Task: estimate the r²SCAN+rVV10 result for indium antimony telluride (P$\bar{3}$m1, trigonal).
Answer: V/N 28.9 Å³ per atom

Q: What does r²SCAN+U give for cesium iron(III) diphosphate (P2$_{1}$/c, monoclinic)?
A: The ΔH$_{f}$ is -2.40 eV per atom.

Q: What does r²SCAN give for chromium selenide bromide (P4$_{2}$/mmc, tetragonal)?
A: The m$_{h}$* along the heaviest direction is 5.30 m_0, the energy separation between the highest and second-highest valence bands at the VBM k-point is 0.22 eV, the smallest vertical gap to the next band up among states near the conduction band edge is 0.11 eV and the smallest energy separation to the next band among states near the valence band maximum is 0.05 eV.

Task: estimate the HSE result for zavaritskite (bismuthyl fluoride).
Answer: calculated band-gap energy 4.52 eV
In the lab, BiOF (P4/nmm) shows a band gap of 3.6 eV (direct).

Q: What does GGA-PBE give for BeRh (Pm$\bar{3}$m, cubic)?
A: The V/N is 10.7 Å³ per atom.

Task: estimate the HSE result for Mo$_{2}$PdO$_{7}$ (P1, triclinic).
Answer: net spin moment 0.00 μB/atom

Q: What does r²SCAN give for dithallium tritelluride (C2/c, monoclinic)?
A: The ε$_{∞}$ is 17.89.

Task: estimate the r²SCAN+rVV10, for the best-conducting or the mean polarisation result for ThBiTe (P4/nmm, tetragonal).
Answer: energy of the first plasmon for the polarisation of highest conductivity or averaged over polarisations 15.70 eV